First-principles data

1. Nb2ScB6 [P6/mmm, #191]: BEEF-vdW D(E) averaged from about 0.2 eV below to about 0.2 eV above EF 0.219 states/eV per atom
2. WTi2C2 [R3m, #160]: DFT (PBEsol) D(E) averaged from about 0.2 eV below to about 0.2 eV above EF 0.272 states/eV per atom, modulus of rigidity (Hill average) 142.8 GPa, Young's modulus (Voigt–Reuss–Hill average) 360.5 GPa, elastic stiffness constant C11 453.0 GPa, elastic stiffness constant C12 151.2 GPa, elastic stiffness constant C13 148.0 GPa
3. Cu2RhMg3 [P4/mmm, #123]: DFT (r2SCAN) D(E) averaged from about 0.2 eV below to about 0.2 eV above EF 0.310 states/eV per atom
4. AgLa2Y [P4mm]: HISS+SOC D(E) averaged from about 0.2 eV below to about 0.2 eV above EF 1.062 states/eV per atom, average Fermi velocity 3.316 10⁵ m/s
5. NbSn2S3Se3 [P3m1, #156], at 2 GPa: optB88-vdW D(E) averaged from about 0.2 eV below to about 0.2 eV above EF 0.317 states/eV per atom
6. MoV3N4 [P-6m2, #187]: HISS+SOC D(E) averaged from about 0.2 eV below to about 0.2 eV above EF 0.174 states/eV per atom
7. V2Hf2N3 [Imm2, #44]: OFR2 D(E) averaged from about 0.2 eV below to about 0.2 eV above EF 0.562 states/eV per atom
8. InIrLaCa [Amm2, #38]: AM05+SOC D(E) averaged from about 0.2 eV below to about 0.2 eV above EF 0.625 states/eV per atom, average Fermi velocity 3.500 10⁵ m/s
9. Al4GaAuSc [P4/mmm, #123]: DFT (LDA) D(E) averaged from about 0.2 eV below to about 0.2 eV above EF 0.369 states/eV per atom
10. MoHf2Ta2P5 [P-6m2, #187]: AM05 D(E) averaged from about 0.2 eV below to about 0.2 eV above EF 0.589 states/eV per atom
11. AlVO2 [R-3m, #166]: rMS-RPBEl (remark: doubtful: the cells may be in different spin or electronic states, so their differences needn't come from the stated change) D(E) averaged from about 0.2 eV below to about 0.2 eV above EF 0.583 states/eV per atom, average Fermi velocity 2.747 10⁵ m/s
12. ZnAuPdLa [R3m, #160]: MS2 D(E) averaged from about 0.2 eV below to about 0.2 eV above EF 0.513 states/eV per atom, average Fermi velocity 5.726 10⁵ m/s